Task: estimate the r2SCAN result for the (30-1) surface of Cu3AsSe2S2 (space group C2).
Answer: electron work function 5.45 eV

Task: estimate the r2SCAN result for a (0 1 5) slab of MoNb₂Hf (space group Immm).
Answer: electron work function 3.85 eV

Task: estimate the r2SCAN+rVV10 result for the (110) surface of half-Heusler NbRuSb (space group F-43m).
Answer: electron work function 4.25 eV

Q: What does r2SCAN give for a (1 0 0) slab of CdAg₄Sr (space group Cmmm)?
A: The electron work function is 3.76 eV.

Q: What does r2SCAN give for a (0001) slab of Sn₆Mn₆Zr (space group P6/mmm)?
A: The electron work function is 4.59 eV.

Task: estimate the r2SCAN result for a (1 0 1) slab of SnNi₂Er₆ (space group Immm) (spin polarization neglected).
Answer: electron work function 3.63 eV

Q: What does r2SCAN give for a (1 0 0) slab of half-Heusler CuMgSb (space group F4̄3m)?
A: The electron work function is 4.00 eV.

Q: What does r2SCAN give for a (1 0 0) slab of In₃Ba₇O₂ (space group Cmmm)?
A: The electron work function is 2.36 eV.

Task: estimate the r2SCAN result for a (1 1 0) slab of CdAg₄Gd (space group F4̄3m).
Answer: electron work function 4.04 eV

Q: What does r2SCAN+rVV10 give for a (4 0 1̄) slab of Zn₂Au₄Pa₃ (space group C2/m)?
A: The electron work function is 3.79 eV.

Q: What does r2SCAN give for a (0 1 0) slab of Ag₅Mg₂Li₅ (space group C2/m)?
A: The electron work function is 3.41 eV.

Task: estimate the r2SCAN result for the (210) surface of Gd3InN (space group Pm-3m).
Answer: electron work function 3.10 eV

Q: What does r2SCAN give for the (132) surface of TaMo4 (space group I4/m)?
A: The electron work function is 3.98 eV.

Q: What does r2SCAN give for a (0 1 1) slab of Al₂Y₅O₂ (space group Imma)?
A: The electron work function is 3.22 eV.

Q: What does r2SCAN+rVV10 give for a (1 0 0) slab of La₃As₂O (space group Pnma)?
A: The electron work function is 3.18 eV.

Q: What does r2SCAN+rVV10 give for a (2 1 0) slab of MoHfSi (space group Pnma)?
A: The electron work function is 4.50 eV.

Task: estimate the r2SCAN result for a (101̄7) slab of TiZr₄N₅ (space group R3̄m).
Answer: electron work function 2.75 eV

Q: What does r2SCAN give for the (130) surface of Sc4SiS2 (space group Cmcm)?
A: The electron work function is 3.43 eV.

Q: What does r2SCAN give for the (212) surface of Zr12Tl3Sn (space group Pmmm)?
A: The electron work function is 3.64 eV.

Q: What does r2SCAN give for a (101̄2) slab of Al₂Ir₃Ti (space group P3̄m1)?
A: The electron work function is 4.89 eV.

Task: estimate the r2SCAN result for a (1 3 0) slab of LuGe₂ (space group Cmcm).
Answer: electron work function 4.09 eV

Q: What does r2SCAN give for a (101̄0) slab of V₂CAs (space group P6₃/mmc)?
A: The electron work function is 4.67 eV.

Q: What does r2SCAN+rVV10 give for a (1 1 2) slab of CoZrP (space group Pnma) (spin polarization neglected)?
A: The electron work function is 3.99 eV.

Task: estimate the PBEsol result for a (1 0 3) slab of RuTa₂ (space group I4/mmm).
Answer: electron work function 4.58 eV